Relaxed structures from a DFT study of Ge at the Σ5 (001) twist grain boundary in fcc Cu

They can include metastable forms and reference structures, such as a clean host or a free molecule. Learned potentials proposed many of the starting structures, and made any amorphous part.

A periodic cell (Cu149Ge), relaxed in r2SCAN with the first 20 atoms held:
150
Lattice="5.6536 5.6536 0 -5.6536 5.6536 0 -2.8221 -0.5261 27.4167" pbc="T T T"
Cu 0.778 2.521 0.184
Cu -0.217 4.824 0.183
Cu -3.695 6.005 0.18
Cu 1.959 6.004 0.18
Cu -1.391 6.999 0.187
Cu 4.263 6.999 0.187
Cu 0.778 8.175 0.184
Cu -0.217 10.479 0.183
Cu -1.39 2.632 25.441
Cu -3.695 3.625 25.447
Cu -5.87 4.803 25.442
Cu -0.216 4.804 25.442
Cu -4.876 7.107 25.445
Cu 0.778 7.106 25.445
Cu -1.39 8.286 25.441
Cu -3.695 9.279 25.447
Cu -2.543 0.307 25.665
Cu -2.543 5.96 25.665
Cu -5.37 3.142 27.379
Cu 0.284 3.142 27.379
Cu -0.875 3.114 1.919
Cu -4.215 4.225 1.917
Cu 1.438 4.225 1.918
Cu -1.989 5.34 1.918
Cu 3.664 5.34 1.918
Cu -3.101 7.651 1.921
Cu 2.552 7.651 1.92
Cu -0.874 8.767 1.92
Cu 0.284 0.842 1.981
Cu 0.284 6.496 1.983
Cu -1.421 1.404 3.72
Cu 0.847 2.543 3.721
Cu -2.545 3.666 3.731
Cu 3.109 3.665 3.732
Cu -0.284 4.788 3.72
Cu -3.667 5.926 3.721
Cu 1.987 5.926 3.722
Cu -1.422 7.058 3.722
Cu 0.848 8.197 3.721
Cu -0.283 10.443 3.719
Cu 0.281 0.834 5.504
Cu -0.849 3.095 5.514
Cu -4.241 4.23 5.513
Cu 1.412 4.229 5.513
Cu -1.976 5.358 5.514
Cu 3.677 5.356 5.514
Cu 0.282 6.487 5.501
Cu -3.112 7.62 5.514
Cu 2.543 7.619 5.512
Cu -0.846 8.75 5.512
Cu -1.415 1.392 7.296
Cu 0.844 2.529 7.298
Cu -2.544 3.659 7.298
Cu -0.284 4.791 7.305
Cu -3.677 5.921 7.296
Cu 1.975 5.918 7.296
Cu -1.41 7.052 7.295
Cu 0.851 8.181 7.297
Cu -2.543 9.313 7.298
Cu -0.281 10.441 7.307
Cu -0.857 3.08 9.089
Cu -4.229 4.22 9.091
Cu 1.415 4.219 9.086
Cu 3.665 5.349 9.092
Cu -1.984 5.359 9.084
Cu -5.372 6.487 9.081
Cu 0.285 6.489 9.086
Cu -3.109 7.614 9.075
Cu 2.546 7.607 9.079
Cu -0.844 8.736 9.089
Cu -5.944 4.767 10.832
Cu -0.289 4.787 10.828
Cu -1.458 1.4 10.909
Cu 0.869 2.527 10.876
Cu -2.55 3.634 10.891
Cu -3.645 5.939 10.888
Cu 1.985 5.932 10.894
Cu -1.43 7.056 10.894
Cu 0.878 8.157 10.884
Cu -2.556 9.276 10.89
Cu -0.793 3.118 12.649
Cu -4.248 4.26 12.623
Cu 1.377 4.292 12.63
Ge -5.433 6.454 12.646
Cu 0.223 6.453 12.638
Cu -0.766 8.736 12.645
Cu 3.66 5.245 12.667
Cu -1.947 5.281 12.654
Cu -3.137 1.977 12.87
Cu -3.067 7.644 12.865
Cu -5.943 4.815 14.6
Cu -0.279 4.829 14.589
Cu -1.457 2.539 14.839
Cu -3.608 3.689 14.815
Cu 2.06 3.713 14.801
Cu -2.591 5.992 14.818
Cu 3.032 6.011 14.819
Cu -4.791 7.188 14.792
Cu 0.851 7.18 14.794
Cu -1.447 8.176 14.819
Cu 0.277 3.175 16.543
Cu -4.267 5.4 16.542
Cu 1.381 5.404 16.545
Cu -0.839 6.517 16.548
Cu 0.269 8.824 16.546
Cu -1.957 9.949 16.549
Cu -0.841 0.867 16.55
Cu -3.123 2.013 16.616
Cu -1.96 4.291 16.558
Cu -3.12 7.672 16.599
Cu -2.547 0.31 18.346
Cu -1.407 2.583 18.344
Cu -3.683 3.717 18.347
Cu 1.975 3.72 18.342
Cu -2.547 5.967 18.342
Cu -4.816 7.103 18.342
Cu 0.833 7.101 18.348
Cu -1.411 8.235 18.341
Cu -5.938 4.842 18.354
Cu -0.284 4.84 18.357
Cu -0.851 0.882 20.129
Cu -3.113 2.011 20.12
Cu -5.374 3.141 20.139
Cu 0.283 3.142 20.139
Cu -1.981 4.271 20.129
Cu -4.243 5.403 20.129
Cu 1.411 5.403 20.132
Cu -0.854 6.535 20.131
Cu -3.114 7.665 20.119
Cu -1.979 9.924 20.13
Cu -2.546 0.312 21.905
Cu -1.423 2.571 21.915
Cu -3.668 3.702 21.914
Cu -5.937 4.841 21.916
Cu -0.285 4.841 21.916
Cu -2.548 5.965 21.905
Cu -4.806 7.089 21.915
Cu 0.848 7.089 21.914
Cu -1.424 8.224 21.916
Cu -3.667 9.356 21.915
Cu -5.37 3.133 23.65
Cu 0.283 3.134 23.65
Cu -3.102 1.978 23.712
Cu -1.99 4.289 23.712
Cu -4.216 5.404 23.713
Cu 1.438 5.405 23.712
Cu -6.527 6.516 23.711
Cu -0.873 6.515 23.711
Cu -3.102 7.632 23.712
Cu -1.989 9.943 23.712

A periodic cell (Cu149Ge), relaxed in r2SCAN with the first 20 atoms held:
150
Lattice="5.6536 5.6536 0 -5.6536 5.6536 0 -2.8221 -0.5261 27.4167" pbc="T T T"
Cu 0.778 2.521 0.184
Cu -0.217 4.824 0.183
Cu -3.695 6.005 0.18
Cu 1.959 6.004 0.18
Cu -1.391 6.999 0.187
Cu 4.263 6.999 0.187
Cu 0.778 8.175 0.184
Cu -0.217 10.479 0.183
Cu -1.39 2.632 25.441
Cu -3.695 3.625 25.447
Cu -5.87 4.803 25.442
Cu -0.216 4.804 25.442
Cu -4.876 7.107 25.445
Cu 0.778 7.106 25.445
Cu -1.39 8.286 25.441
Cu -3.695 9.279 25.447
Cu -2.543 0.307 25.665
Cu -2.543 5.96 25.665
Cu -5.37 3.142 27.379
Cu 0.284 3.142 27.379
Cu -0.875 3.118 1.919
Cu -4.217 4.23 1.916
Cu 1.438 4.229 1.916
Cu -1.99 5.345 1.918
Cu 3.664 5.345 1.918
Cu -3.102 7.656 1.919
Cu 2.552 7.655 1.919
Cu -0.875 8.772 1.919
Cu 0.283 0.847 1.981
Cu 0.283 6.501 1.981
Cu -1.423 1.414 3.72
Cu 0.847 2.552 3.719
Cu -2.546 3.675 3.729
Cu 3.107 3.674 3.73
Cu -0.285 4.798 3.717
Cu -3.668 5.935 3.72
Cu 1.985 5.935 3.72
Cu -1.423 7.067 3.719
Cu 0.846 8.205 3.719
Cu -0.285 10.451 3.718
Cu 0.279 0.848 5.498
Cu -0.849 3.111 5.51
Cu -4.244 4.243 5.509
Cu 1.409 4.244 5.511
Cu -1.978 5.37 5.51
Cu 3.675 5.369 5.51
Cu 0.278 6.5 5.5
Cu -3.113 7.633 5.509
Cu 2.54 7.633 5.509
Cu -0.85 8.763 5.509
Cu -1.415 1.411 7.291
Cu 0.844 2.546 7.292
Cu -2.547 3.676 7.294
Cu -0.285 4.808 7.307
Cu -3.681 5.937 7.292
Cu 1.973 5.939 7.292
Cu -1.416 7.066 7.292
Cu 0.842 8.2 7.292
Cu -2.546 9.331 7.294
Cu -0.284 10.461 7.301
Cu -0.853 3.1 9.082
Cu -4.24 4.239 9.084
Cu 1.419 4.241 9.082
Cu -1.994 5.375 9.083
Cu 3.665 5.378 9.083
Cu -5.371 6.509 9.084
Cu 0.28 6.514 9.084
Cu -3.114 7.634 9.072
Cu 2.54 7.634 9.072
Cu -0.856 8.759 9.084
Cu -5.943 4.809 10.826
Cu -0.288 4.809 10.811
Cu -1.44 1.424 10.887
Cu 0.87 2.533 10.88
Cu -2.563 3.651 10.881
Cu -3.672 5.961 10.888
Cu 1.988 5.966 10.883
Cu -1.445 7.084 10.884
Cu 0.866 8.192 10.887
Cu -2.557 9.31 10.885
Cu -0.794 3.126 12.608
Cu -4.27 4.312 12.628
Cu 1.394 4.301 12.607
Cu -1.974 5.314 12.613
Cu 3.689 5.303 12.633
Cu -5.447 6.485 12.632
Cu 0.221 6.492 12.612
Cu -0.782 8.789 12.63
Cu -3.113 1.987 12.848
Cu -3.114 7.641 12.85
Cu -5.937 4.822 14.576
Ge -0.285 4.823 14.58
Cu -1.444 2.485 14.795
Cu -3.626 3.675 14.799
Cu 2.06 3.666 14.79
Cu -2.622 5.989 14.795
Cu 3.064 5.982 14.8
Cu -4.783 7.134 14.797
Cu 0.876 7.171 14.79
Cu -1.439 8.17 14.803
Cu -0.839 0.841 16.545
Cu -4.267 5.384 16.543
Cu 0.276 8.812 16.544
Cu -1.953 9.922 16.545
Cu -3.11 2 16.605
Cu 0.273 3.138 16.552
Cu -1.972 4.271 16.554
Cu 1.405 5.382 16.551
Cu -0.837 6.516 16.555
Cu -3.111 7.653 16.605
Cu -1.408 2.567 18.345
Cu -3.677 3.705 18.347
Cu 1.977 3.699 18.346
Cu 3.112 5.946 18.345
Cu -2.543 5.952 18.345
Cu -4.817 7.086 18.346
Cu 0.843 7.088 18.347
Cu -1.402 8.222 18.346
Cu -5.935 4.825 18.359
Cu -0.282 4.826 18.364
Cu -0.852 0.87 20.134
Cu -3.11 2 20.122
Cu -5.367 3.13 20.143
Cu 0.284 3.128 20.143
Cu -1.979 4.26 20.134
Cu -4.241 5.394 20.134
Cu 1.416 5.391 20.133
Cu -0.849 6.526 20.134
Cu -3.111 7.653 20.123
Cu -1.977 9.91 20.134
Cu -2.545 0.303 21.908
Cu -1.423 2.563 21.918
Cu -3.666 3.695 21.918
Cu -5.937 4.833 21.918
Cu -0.282 4.833 21.917
Cu -2.545 5.958 21.908
Cu -4.804 7.081 21.918
Cu 0.85 7.08 21.917
Cu -1.422 8.216 21.918
Cu -3.666 9.347 21.917
Cu -3.1 1.974 23.714
Cu -5.37 3.129 23.651
Cu 0.284 3.13 23.651
Cu -1.988 4.286 23.713
Cu -4.215 5.4 23.714
Cu 1.439 5.4 23.714
Cu -6.526 6.512 23.712
Cu -0.872 6.512 23.712
Cu -3.101 7.628 23.714
Cu -1.989 9.939 23.713

A periodic cell (Cu149Ge), relaxed in r2SCAN with the first 20 atoms held:
150
Lattice="5.6536 5.6536 0 -5.6536 5.6536 0 -2.8221 -0.5261 27.4167" pbc="T T T"
Cu 0.778 2.521 0.184
Cu -0.217 4.824 0.183
Cu -3.695 6.005 0.18
Cu 1.959 6.004 0.18
Cu -1.391 6.999 0.187
Cu 4.263 6.999 0.187
Cu 0.778 8.175 0.184
Cu -0.217 10.479 0.183
Cu -1.39 2.632 25.441
Cu -3.695 3.625 25.447
Cu -5.87 4.803 25.442
Cu -0.216 4.804 25.442
Cu -4.876 7.107 25.445
Cu 0.778 7.106 25.445
Cu -1.39 8.286 25.441
Cu -3.695 9.279 25.447
Cu -2.543 0.307 25.665
Cu -2.543 5.96 25.665
Cu -5.37 3.142 27.379
Cu 0.284 3.142 27.379
Cu -0.874 3.118 1.92
Cu -4.216 4.229 1.918
Cu 1.437 4.229 1.917
Cu -1.99 5.345 1.918
Cu 3.664 5.345 1.919
Cu -3.101 7.655 1.921
Cu 2.552 7.655 1.922
Cu -0.874 8.772 1.92
Cu 0.283 0.847 1.982
Cu 0.282 6.5 1.982
Cu -1.421 1.413 3.721
Cu 0.848 2.551 3.722
Cu -2.546 3.674 3.732
Cu 3.108 3.675 3.732
Cu -0.285 4.797 3.721
Cu -3.668 5.934 3.721
Cu 1.985 5.935 3.723
Cu -1.423 7.067 3.722
Cu 0.846 8.205 3.721
Cu -0.284 10.45 3.72
Cu 0.284 0.844 5.503
Cu -0.848 3.107 5.511
Cu -4.244 4.238 5.514
Cu 1.413 4.244 5.513
Cu -1.981 5.368 5.513
Cu 3.676 5.374 5.514
Cu 0.278 6.502 5.502
Cu -3.113 7.632 5.513
Cu 2.541 7.632 5.513
Cu -0.853 8.764 5.514
Cu -1.407 1.413 7.297
Cu 0.85 2.545 7.298
Cu -2.546 3.669 7.299
Cu -0.284 4.807 7.293
Cu -3.679 5.931 7.297
Cu 1.974 5.943 7.297
Cu -1.42 7.065 7.298
Cu 0.837 8.197 7.298
Cu -2.547 9.336 7.299
Cu -0.284 10.461 7.305
Cu -0.848 3.088 9.089
Cu -4.244 4.232 9.09
Cu 1.433 4.245 9.088
Cu -2.006 5.37 9.089
Cu 3.671 5.381 9.089
Cu -5.365 6.506 9.091
Cu 0.277 6.526 9.091
Cu -3.113 7.633 9.083
Cu 2.541 7.632 9.08
Cu -0.859 8.761 9.09
Cu -5.941 4.808 10.835
Cu -1.428 1.413 10.905
Cu 0.899 2.519 10.91
Cu -2.578 3.627 10.911
Ge -0.288 4.808 10.851
Cu -3.683 5.949 10.905
Cu 2.006 5.989 10.911
Cu -1.47 7.096 10.914
Cu 0.856 8.202 10.903
Cu -2.542 9.321 10.902
Cu -4.285 4.292 12.646
Cu -5.423 6.47 12.648
Cu -0.802 8.802 12.647
Cu -0.757 3.106 12.67
Cu 1.417 4.335 12.668
Cu -1.994 5.278 12.676
Cu 3.708 5.325 12.65
Cu 0.187 6.51 12.673
Cu -3.111 1.987 12.876
Cu -3.112 7.64 12.875
Cu -5.938 4.821 14.589
Cu -0.285 4.821 14.61
Cu -1.446 2.494 14.82
Cu -3.598 3.686 14.805
Cu 2.046 3.663 14.819
Cu -2.61 5.989 14.821
Cu 3.036 5.966 14.807
Cu -4.796 7.158 14.804
Cu 0.877 7.157 14.816
Cu -1.427 8.145 14.81
Cu -0.843 0.84 16.543
Cu -4.268 5.385 16.543
Cu 1.39 5.378 16.549
Cu 0.279 8.811 16.543
Cu -1.953 9.918 16.545
Cu -3.111 1.999 16.608
Cu 0.27 3.149 16.55
Cu -1.957 4.271 16.551
Cu -0.835 6.5 16.551
Cu -3.111 7.652 16.61
Cu -1.407 2.564 18.344
Cu -3.677 3.703 18.343
Cu 1.978 3.7 18.345
Cu -2.544 5.95 18.343
Cu 3.11 5.946 18.341
Cu -4.817 7.086 18.343
Cu 0.84 7.088 18.344
Cu -1.403 8.22 18.343
Cu -5.936 4.824 18.352
Cu -0.282 4.824 18.353
Cu -0.85 0.868 20.129
Cu -3.111 1.998 20.118
Cu -5.37 3.13 20.139
Cu 0.284 3.129 20.138
Cu -1.977 4.258 20.128
Cu -4.241 5.391 20.129
Cu 1.413 5.39 20.129
Cu -0.849 6.523 20.129
Cu -3.111 7.652 20.119
Cu -1.977 9.912 20.129
Cu -2.546 0.303 21.905
Cu -1.421 2.562 21.915
Cu -3.666 3.694 21.914
Cu -5.936 4.833 21.917
Cu -0.282 4.833 21.916
Cu -2.545 5.957 21.904
Cu -4.804 7.08 21.914
Cu 0.849 7.08 21.914
Cu -1.422 8.216 21.915
Cu -3.666 9.348 21.914
Cu -5.37 3.129 23.649
Cu 0.284 3.129 23.649
Cu -3.1 1.974 23.712
Cu -1.989 4.284 23.712
Cu -4.214 5.4 23.713
Cu 1.439 5.4 23.713
Cu -6.526 6.512 23.711
Cu -0.873 6.512 23.71
Cu -3.101 7.628 23.712
Cu -1.989 9.938 23.711

A periodic cell (Cu149Ge), relaxed in r2SCAN with the first 20 atoms held:
150
Lattice="5.6536 5.6536 0 -5.6536 5.6536 0 -2.8221 -0.5261 27.4167" pbc="T T T"
Cu 0.778 2.521 0.184
Cu -0.217 4.824 0.183
Cu -3.695 6.005 0.18
Cu 1.959 6.004 0.18
Cu -1.391 6.999 0.187
Cu 4.263 6.999 0.187
Cu 0.778 8.175 0.184
Cu -0.217 10.479 0.183
Cu -1.39 2.632 25.441
Cu -3.695 3.625 25.447
Cu -5.87 4.803 25.442
Cu -0.216 4.804 25.442
Cu -4.876 7.107 25.445
Cu 0.778 7.106 25.445
Cu -1.39 8.286 25.441
Cu -3.695 9.279 25.447
Cu -2.543 0.307 25.665
Cu -2.543 5.96 25.665
Cu -5.37 3.142 27.379
Cu 0.284 3.142 27.379
Cu -0.871 3.12 1.92
Cu -4.212 4.231 1.917
Cu 1.441 4.231 1.917
Cu -1.985 5.347 1.92
Cu 3.668 5.347 1.917
Cu -3.098 7.657 1.92
Cu 2.556 7.656 1.919
Cu -0.87 8.773 1.92
Cu 0.287 0.848 1.982
Cu 0.287 6.502 1.982
Cu -1.415 1.416 3.721
Cu 0.854 2.554 3.723
Cu -2.538 3.677 3.732
Cu 3.116 3.677 3.731
Cu -0.276 4.799 3.72
Cu -3.66 5.937 3.722
Cu 1.994 5.937 3.721
Cu -1.414 7.07 3.722
Cu 0.856 8.208 3.721
Cu -0.277 10.453 3.719
Cu 0.29 0.85 5.503
Cu -0.839 3.113 5.513
Cu -4.232 4.248 5.513
Cu 1.423 4.247 5.514
Cu -1.966 5.374 5.512
Cu 3.687 5.374 5.515
Cu 0.292 6.504 5.502
Cu -3.101 7.637 5.512
Cu 2.552 7.636 5.514
Cu -0.836 8.767 5.513
Cu -1.4 1.417 7.297
Cu 0.858 2.55 7.296
Cu -2.534 3.684 7.298
Cu -0.269 4.81 7.304
Cu -3.664 5.947 7.296
Cu 1.987 5.941 7.298
Cu -1.396 7.069 7.296
Cu 0.859 8.204 7.296
Cu -2.528 9.333 7.297
Cu -0.267 10.466 7.308
Cu -0.839 3.111 9.085
Cu 1.436 4.239 9.089
Cu -4.218 4.25 9.089
Cu -1.97 5.382 9.085
Cu 3.685 5.378 9.08
Cu -5.352 6.521 9.091
Cu 0.298 6.513 9.087
Cu -3.088 7.644 9.078
Cu 2.558 7.64 9.077
Cu -0.83 8.763 9.092
Cu -5.901 4.81 10.83
Cu -0.272 4.81 10.83
Cu -1.419 1.451 10.888
Cu 0.886 2.546 10.891
Cu -2.536 3.666 10.892
Cu -3.636 5.973 10.885
Cu 1.988 5.968 10.877
Cu -1.415 7.086 10.895
Cu 0.896 8.196 10.892
Cu -2.536 9.298 10.906
Cu -4.217 4.328 12.641
Cu 1.397 4.31 12.649
Cu -1.936 5.317 12.64
Ge 3.716 5.319 12.644
Cu -5.389 6.503 12.627
Cu 0.221 6.482 12.636
Cu -0.76 3.151 12.651
Cu -0.729 8.77 12.663
Cu -3.12 2.03 12.865
Cu -3.105 7.618 12.871
Cu -5.932 4.818 14.6
Cu -0.291 4.826 14.588
Cu -1.451 2.517 14.82
Cu -3.633 3.662 14.814
Cu 2.006 3.651 14.836
Cu -2.637 5.961 14.798
Cu 3.014 5.974 14.796
Cu -4.801 7.154 14.814
Cu 0.835 7.163 14.801
Cu -1.466 8.135 14.819
Cu -0.857 0.842 16.544
Cu -1.975 4.269 16.548
Cu -4.283 5.376 16.544
Cu 1.369 5.383 16.542
Cu -0.859 6.488 16.547
Cu 0.249 8.803 16.547
Cu -1.976 9.919 16.549
Cu -3.13 1.989 16.6
Cu 0.253 3.149 16.557
Cu -3.124 7.64 16.615
Cu -1.423 2.562 18.343
Cu -3.692 3.695 18.341
Cu 1.961 3.699 18.344
Cu -2.558 5.942 18.346
Cu 3.095 5.946 18.341
Cu -4.829 7.081 18.345
Cu 0.822 7.083 18.343
Cu -1.419 8.215 18.347
Cu -5.951 4.822 18.353
Cu -0.297 4.821 18.357
Cu -0.862 0.867 20.129
Cu -3.123 1.995 20.12
Cu -5.38 3.126 20.14
Cu 0.273 3.126 20.14
Cu -1.989 4.255 20.131
Cu -4.252 5.385 20.129
Cu 1.402 5.389 20.13
Cu -0.861 6.519 20.132
Cu -3.123 7.65 20.12
Cu -1.989 9.91 20.128
Cu -2.553 0.301 21.905
Cu -1.43 2.56 21.916
Cu -3.674 3.691 21.916
Cu -5.945 4.831 21.916
Cu -0.29 4.83 21.916
Cu -2.554 5.955 21.905
Cu -4.812 7.077 21.914
Cu 0.842 7.078 21.915
Cu -1.429 8.215 21.915
Cu -3.673 9.346 21.914
Cu -5.374 3.128 23.65
Cu 0.281 3.128 23.649
Cu -3.105 1.972 23.714
Cu -1.993 4.284 23.712
Cu -4.219 5.399 23.713
Cu 1.435 5.399 23.713
Cu -6.53 6.511 23.711
Cu -0.877 6.511 23.711
Cu -3.104 7.627 23.712
Cu -1.993 9.937 23.712

A periodic cell (Cu149Ge), relaxed in r2SCAN with the first 20 atoms held:
150
Lattice="5.6536 5.6536 0 -5.6536 5.6536 0 -2.8221 -0.5261 27.4167" pbc="T T T"
Cu 0.778 2.521 0.184
Cu -0.217 4.824 0.183
Cu -3.695 6.005 0.18
Cu 1.959 6.004 0.18
Cu -1.391 6.999 0.187
Cu 4.263 6.999 0.187
Cu 0.778 8.175 0.184
Cu -0.217 10.479 0.183
Cu -1.39 2.632 25.441
Cu -3.695 3.625 25.447
Cu -5.87 4.803 25.442
Cu -0.216 4.804 25.442
Cu -4.876 7.107 25.445
Cu 0.778 7.106 25.445
Cu -1.39 8.286 25.441
Cu -3.695 9.279 25.447
Cu -2.543 0.307 25.665
Cu -2.543 5.96 25.665
Cu -5.37 3.142 27.379
Cu 0.284 3.142 27.379
Cu -0.875 3.123 1.918
Cu -4.218 4.234 1.918
Cu 1.437 4.234 1.918
Cu -1.991 5.349 1.919
Cu 3.663 5.35 1.92
Cu -3.102 7.659 1.92
Cu 2.551 7.659 1.92
Cu -0.875 8.776 1.921
Cu 0.283 0.851 1.982
Cu 0.282 6.505 1.982
Cu -1.423 1.422 3.721
Cu 0.845 2.56 3.72
Cu -2.548 3.682 3.73
Cu 3.105 3.683 3.732
Cu -0.287 4.805 3.72
Cu -3.67 5.943 3.722
Cu 1.984 5.944 3.722
Cu -1.424 7.075 3.721
Cu 0.846 8.213 3.721
Cu -0.286 10.46 3.72
Cu 0.279 0.86 5.503
Cu -0.852 3.122 5.515
Cu -4.245 4.254 5.513
Cu 1.408 4.256 5.514
Cu -1.981 5.381 5.514
Cu 3.673 5.382 5.512
Cu 0.276 6.513 5.502
Cu -3.116 7.645 5.512
Cu 2.539 7.645 5.514
Cu -0.852 8.775 5.512
Cu -1.415 1.426 7.297
Cu 0.843 2.564 7.296
Cu -2.549 3.692 7.299
Cu -0.288 4.826 7.308
Cu -3.683 5.953 7.296
Cu 1.97 5.954 7.296
Cu -1.422 7.082 7.297
Cu 0.838 8.211 7.296
Cu -2.548 9.349 7.298
Cu -0.285 10.476 7.304
Cu -0.854 3.124 9.08
Cu -4.243 4.254 9.085
Cu 1.415 4.264 9.092
Cu -1.998 5.394 9.091
Cu 3.666 5.394 9.085
Cu -5.369 6.532 9.089
Cu 0.272 6.53 9.091
Cu -3.12 7.658 9.079
Cu 2.536 7.651 9.076
Cu -0.858 8.778 9.086
Cu -5.941 4.828 10.83
Cu -0.287 4.847 10.833
Cu -1.443 1.432 10.878
Cu 0.884 2.56 10.906
Cu -2.582 3.676 10.887
Cu -3.676 5.982 10.893
Cu 1.983 5.989 10.891
Cu -1.45 7.111 10.887
Cu 0.856 8.211 10.893
Cu -2.558 9.334 10.892
Ge -0.791 3.16 12.644
Cu -4.284 4.336 12.649
Cu 3.696 5.32 12.637
Cu -1.983 5.355 12.631
Cu -5.435 6.498 12.649
Cu 0.195 6.534 12.646
Cu -0.793 8.817 12.637
Cu 1.412 4.366 12.659
Cu -3.159 1.983 12.866
Cu -3.088 7.649 12.87
Cu -5.944 4.813 14.588
Cu -0.283 4.828 14.601
Cu -1.437 2.467 14.797
Cu 2.056 3.644 14.818
Cu -3.629 3.661 14.817
Cu 3.029 5.942 14.804
Cu -2.613 5.963 14.817
Cu -4.768 7.113 14.834
Cu 0.876 7.13 14.814
Cu -1.423 8.125 14.8
Cu -0.844 0.823 16.543
Cu 0.274 3.131 16.548
Cu -1.957 4.251 16.545
Cu 1.389 5.358 16.548
Cu -0.836 6.48 16.546
Cu 0.271 8.787 16.548
Cu -1.949 9.902 16.548
Cu -3.104 1.98 16.599
Cu -4.264 5.36 16.556
Cu -3.102 7.638 16.615
Cu -1.406 2.55 18.343
Cu -3.676 3.684 18.345
Cu 1.978 3.687 18.348
Cu -2.54 5.933 18.345
Cu 3.11 5.932 18.341
Cu -4.815 7.07 18.344
Cu 0.843 7.072 18.341
Cu -1.402 8.205 18.348
Cu -5.935 4.81 18.357
Cu -0.282 4.809 18.354
Cu -0.85 0.858 20.129
Cu -3.11 1.986 20.119
Cu -5.368 3.117 20.141
Cu 0.284 3.117 20.138
Cu -1.976 4.247 20.13
Cu -4.238 5.379 20.13
Cu 1.414 5.38 20.13
Cu -0.847 6.511 20.13
Cu -3.111 7.64 20.12
Cu -1.977 9.9 20.131
Cu -2.545 0.295 21.905
Cu -1.421 2.554 21.916
Cu -3.664 3.686 21.915
Cu -5.935 4.826 21.916
Cu -0.282 4.825 21.916
Cu -2.544 5.949 21.905
Cu -4.804 7.072 21.914
Cu 0.851 7.072 21.916
Cu -1.422 8.207 21.916
Cu -3.666 9.339 21.915
Cu -5.369 3.125 23.65
Cu 0.285 3.124 23.65
Cu -3.1 1.97 23.714
Cu -1.989 4.281 23.712
Cu -4.214 5.396 23.713
Cu 1.439 5.396 23.713
Cu -6.526 6.507 23.711
Cu -0.873 6.508 23.711
Cu -3.101 7.623 23.713
Cu -1.988 9.934 23.71
